Computed values

With PBEsol+D3(BJ), we obtain for Bi2Te3-type In2Te3 (R-3m) a DOS near E_F (about ±0.4 eV) of 0.370 states/eV per atom. Calculations on the (11-20) surface of CdGa4Sb4S (R3m) (8.6 Å film) with GGA-PBEsol yield an E_vac − E_VBM of 4.78 eV.